LiGaAl3As3Se2 (Imm2)
functional: r²SCAN
net magnetic moment μ: 0.00 μ_B/atom

HfTiSbSe₆ (P2/m)
functional: r2SCAN+rVV10
net magnetic moment μ: 0.00 μ_B/atom